VWS4 [P-6m2, hexagonal]; PBE+D3(BJ); heat of formation: -0.98 eV per atom
YScInN3 [Imm2, orthorhombic]; PET-OMAD-S (machine-learned potential); heat of formation: -1.23 eV per atom
Si4C3Ge [R3m, rhombohedral]; rev-vdW-DF2; heat of formation: 0.03 eV per atom
TaIrCo2 [P4/mmm, tetragonal]; PET-OMat-S (machine-learned potential); heat of formation: -0.40 eV per atom